At the PET-MAD-S 1.6 (machine-learned potential) level, Al8Cd in I4/mmm shows a frequency of the lowest Γ-point optical mode (negative values denote imaginary frequencies) of 92.41 cm-1.
According to DFT (PBEsol), TiSSe in I212121 (-1% uniaxial strain along [010]) has a frequency of the lowest Γ-point optical mode (negative values denote imaginary frequencies) of 53.03 cm-1, a one-third of the trace of the high-frequency dielectric tensor of 8.836 and a n_avg (long-wavelength limit, mean over directions) of 2.973.
At the MACE-MPA-0 (machine-learned potential) level, AlGa2InSb4 in I-4 shows a frequency of the lowest Γ-point optical mode (negative values denote imaginary frequencies) of 55.97 cm-1.
At the PET-OMat-S (machine-learned potential) level, NbNi2Ag3Al2 in P3m1 shows a frequency of the lowest Γ-point optical mode (negative values denote imaginary frequencies) of 70.68 cm-1.
According to DFT (PBEsol), Na3Ba3Sb2Bi in P-62m has a frequency of the lowest Γ-point optical mode (negative values denote imaginary frequencies) of 59.09 cm-1.
According to PET-OMAD-S (machine-learned potential), CuPt2Zn in Pmmm has a frequency of the lowest Γ-point optical mode (negative values denote imaginary frequencies) of 84.19 cm-1.
At the SevenNet-0 (machine-learned potential) level, C4Cr4Lu in I4/m shows a frequency of the lowest Γ-point optical mode (negative values denote imaginary frequencies) of 104.0 cm-1.
At the DFT (PBEsol) level, Mg2FeH6 in Fm-3m (+2.25% shear strain between [110] and [001]) shows a frequency of the lowest Γ-point optical mode (negative values denote imaginary frequencies) of 210.4 cm-1.
According to DFT (PBEsol), Ag9Li in Pmmm has a frequency of the lowest Γ-point optical mode (negative values denote imaginary frequencies) of 25.31 cm-1.
At the HSE06 hybrid DFT level, Sc3PtNi2 in P4/mmm shows a frequency of the lowest Γ-point optical mode (negative values denote imaginary frequencies) of 77.62 cm-1.
At the HISS level, Au4Cd3Nb in P4/mmm shows a frequency of the lowest Γ-point optical mode (negative values denote imaginary frequencies) of 36.87 cm-1.
According to PET-OMat-S (machine-learned potential), C5Hf4Ta in I4/m has a frequency of the lowest Γ-point optical mode (negative values denote imaginary frequencies) of 135.9 cm-1.